DFT results

Crystal, Symmetry, Case, Functional, Remark, Result
the reaction Mo((CH3)3CN)2(CH3)Cl* + H* → Mo((CH3)3CN)2Cl* + CH4* on Mo(110), -, -, harmonic transition-state theory on r2SCAN+rVV10//rev-vdW-DF2, the same calculation in rev-vdW-DF2 missed its lab check on barriers; further bonds break past the saddle, "log10 of the site-normalized backward rate constant in s⁻¹ at unit coverages, 300 °C 5.1"
the aqueous equilibrium [SiO(OH)3]⁻ + H4SiO4 ⇌ [Si(H2SiO4)(OH)3]⁻ + H2O, -, "ligand, in any protonation state: silicate", ωB97M-V/C-PCM//B3LYP-D4 with no outer waters, "not checked against measurements, and ωB97M-V/SMD's mean absolute error on binding constants is 8.1 log units", logarithm of the equilibrium constant (log_10 K) at 25 °C 4.5
O at an interstitial site in amorphous In-Ga oxide (In:Ga = 1:2 at. ratio), -, "at a site where it rests at charge 0 as a peroxide ion, with O bonded to Ga at 1.91 Å, Ga at 1.94 Å, and O bonded to Ga at 1.99 Å, Ga at 2.03 Å", r²SCAN, "a learned potential made the glass; not checked against measurements, and a related check on crystals missed; one site in one model", transition level ε(0/2−) measured from the VBM 1.01 eV
hydroxylated bixbyite In₂O₃(111) with 3.4 bridging OH/nm², -, "reaction O-InMe2* + H2O → O-InMe(OH)* + CH4 (co-reactant's ligand exchange; following O-H* + InMe3 → O-InMe2* + CH4; the grafted In is bonded to one O and one OH of the surface), 1.78 nm² cell", transition-state theory on HSE06-D3(BJ)//r2SCAN+rVV10, r2SCAN+rVV10 missed its lab check on barriers; a higher saddle may lie on the way; the barrier may be largely the molecule's release from another site, "log10 k (s⁻¹) for barrier crossing from the adsorbed state, 400 °C 2.2"
a-InGaZnO₄ model prepared by cooling at 270 K/ps, -, "O atom (neighbours Ga at 1.82 Å (which has 4 O), Ga at 1.88 Å (4 O), In at 2.28 Å (6 O); 2.59 Å from the defect) at an O vacancy (charge 0; the missing O was bonded to 2 In and 1 Ga; nearest metals In at 1.7 Å, In at 2.1 Å, Ga at 2.4 Å, Ga at 3.1 Å and Ga at 3.4 Å)", r2SCAN ΔSCF, not checked against measurements; a learned potential made the glass; the structure isn't a minimum in HSE06, XPS chemical shift ΔEb of the O 1s level relative to its mean in the defect-free film 0.68 eV
monoclinic HfO2, P21/c, "Nb on Hf's site, charge +1", r²SCAN, -, shortest Nb–O interatomic distance 1.93 Å; Nb–O stretching force constant for the nearest O atom 10.8 eV/Å²; Nb–O distance to the 2nd nearest O atom 1.96 Å; radial Nb–O force constant kr (2nd closest neighbouring O atom) 7.8 eV/Å²; interatomic distance r(Nb–O) to the 3rd closest O atom 2.06 Å; Nb–O stretching force constant for the 3rd nearest O atom 4.5 eV/Å²
"Ru(0001), with a quarter layer of O in hcp hollows (2×2)", -, "inhibitor layer of (dimethylamino)trimethylsilane (bound by SiMe3(NMe2) → SiC3H9* + C2H6N*), 1.76 nm² cell, 0.6 molecules per nm²", r2SCAN+rVV10, -, work function Φ 4.27 eV
hydroxylated α-Al₂O₃(0001) surface (15.3 bridging OH nm⁻²), -, "reaction O-H* + SiMe3(OMe) → O-SiMe3* + MeOH (first ligand exchange), 1.37 nm² cell", RPBE//r2SCAN+rVV10, r2SCAN+rVV10 missed its lab check on barriers, "Ea from the adsorbed state 2.03 eV; ΔETS with reactants at infinite separation as reference 2.23 eV; Eb,rev from an intermediate state 0.04 eV; overall energy barrier including desorption (largest rise from any state to a later one) 2.23 eV"
gas-phase dissociative ionization e⁻ + Se(OMe) → Se + OCH3⁺ (rearranged) + 2 e⁻, -, -, B2GP-PLYP-D3(BJ)//ωB97X-D3(BJ), not checked against measurements, thermodynamic threshold (T = 0 K) 9.54 eV
a-Si:H with 10 at.% H (H₁₂Si₁₀₈ model), -, "reaction Si-H + HF → Si-F + H2 of one molecule with one Si-H bond, at one 1.49 Å bond picked for a low transition state, with the attacked Si bonded to H at 1.49, H at 1.49, Si at 2.30 and Si at 2.30 Å, and the leaving H to Si at 1.49 Å, the 2nd of 2 such", transition-state theory on r2SCAN+rVV10, not checked against measurements; a learned potential made the glass; other bonds change too; some cells of the glass have a lower form; the highest of 2 saddles; no tunnelling or back reaction, "log10 of the reaction rate per bond in s⁻¹ at 400 °C, in equilibrium with the gas at 1 bar -2.0; log10 of the reaction rate per bond in s⁻¹ at 900 °C, in equilibrium with the gas at 1 bar 1.3"
Sc-doped wurtzite GaN with Sc on 29.2% of cation sites, -, "stress-free, one quasi-random Ga34Sc14N48 cell", GGA-PBEsol, not checked against measurements, c-axis longitudinal acoustic velocity with piezoelectric stiffening 7.09 km/s
adsorbate-free cubic-phase TaN(100) with structural distortion, -, "surface Ta atom (bonded to 5 N, and to O of the adsorbate; 0.5 Å below the adsorbate-free surface's top heavy atom; one of 2 alike) beside reacted acetylacetone (enol) (split into C5H7O (on Ta) and OH (on Ta)), coverage 0.65 per nm²", PBEsol ΔSCF on r2SCAN+rVV10 geometries, "its lab check passed, but had no case like this; the thin slab distorts; the surface is metastable, as it has a lower form; the slab is probably too thin, so it may be 0.4 eV off; its calibration, in a metal, may not carry over; other products may be lower", "Ta 4f7/2 core-level binding energy (CLBE, Fermi-level reference, aligned to one measured peak) 23.90 eV"
[SnF₂(OH)₄]²⁻ dianion in the aqueous phase, -, "octahedral, singlet", B3LYP-D4/C-PCM with 12 explicit outer waters, -, average Sn–F bond length 2.057 Å; mean Sn–O(hydroxo) distance 2.070 Å; number of hydrogen bonds accepted from the solute by outer-shell water molecules 4; total number of HBs accepted from the outer solvating waters 10
OH-terminated α-cristobalite SiO₂(101) bearing 4.9 single Si–OH groups per square nanometer, -, "C atom (in C13H17HfO4; bonded to H, 2 C and Hf; C-C 1.48 to 1.54 Å, C-Hf 2.29 Å) of the adsorbed product of the step O-Hf(MeCp)2(OMe)* + O3 → O-Hf(MeCp)(OMe)(MeCpO3)* (earlier: Hf(MeCp)2Me(OMe) binds at O-H and loses Me as CH4), coverage 0.61 per nm²", HSE06 ΔSCF on r2SCAN+rVV10 geometries, not checked against measurements; the product may have lower forms, "core-level C 1s binding-energy shift (relative to C bonded to H, 2 C and Hf in gaseous Hf(MeCp)2Me(OMe), 1.42, 1.42 and 2.50 Å from its heavy neighbours) -0.55 eV"
surface reaction SiOC(CH₃)(CHC(CH₃)(O))(ads) → acac(ads) + Si(ads) on Ir(111), -, acac: acetylacetonate, harmonic transition-state theory on r2SCAN+rVV10//rev-vdW-DF2, the same calculation in rev-vdW-DF2 missed its lab check on barriers, "200 °C forward rate constant, log10(k/s⁻¹) 4.6; 300 °C forward rate constant, log10(k/s⁻¹) 6.0; 400 °C forward rate constant, log10(k/s⁻¹) 7.1; log10 of the site-normalized backward rate constant in s⁻¹ at unit coverages, 300 °C 8.7"
gaseous Lu(OH)2, -, name: dihydroxolutetium, binary-encounter-Bethe (BEB) theory on Hartree-Fock orbitals with an ωB97M-V threshold, not checked against measurements; Hartree-Fock's electronic state may differ from DFT's, electron-impact TICS at 8 eV 0.606 Å²; electron-impact TICS at 10 eV 1.15 Å²; electron-impact TICS at 12 eV 1.56 Å²; electron-impact TICS at 15 eV 2.39 Å²; electron-impact TICS at 20 eV 3.84 Å²; electron-impact TICS at 30 eV 5.78 Å²